DFT results

We ran VASP (RPBE) on Ir3Au/Ru(0001) at −1% strain, 300 °C, 10000 Pa and found that its E_exch with layer 2 (minimum) is 0.08 eV, its barrier height for OH + H is 0.75 eV and its log₁₀(t_clean/s) is -1.66.